DFT results

DFT-r2SCAN predicts that HgGa₂Se₂ (#166) has an average electron effective mass of 0.15 m₀.
DFT-r2SCAN predicts that Ca₂RhNbO₆(110) surface (#14) has a surface energy per unit area of 1.5 J/m².